CH3C(C)CH3(ads) on RuAl(110) with Al/Ru termination was studied in rev-vdW-DF2, where its smallest bond length between C of the adsorbate and Ru of the surface equals 1.90 Å, its smallest bond length between C of the adsorbate and Al of the surface equals 2.52 Å and its d_max(C-C) within the adsorbate equals 1.52 Å. Within rev-vdW-DF2, chd adsorbed on Ru(0001) precovered with 1.9 (MeCp) per nm² (1.59 nm² cell, chd: 1,3-cyclohexadiene) is found to have a smallest bond length between C of the adsorbate and Ru of the surface of 2.17 Å, a smallest bond length between H of the adsorbate and Ru of the surface of 1.93 Å, a d_max(C-C) within the adsorbate of 1.53 Å and a C-H bond length of the adsorbed species of 1.15 Å.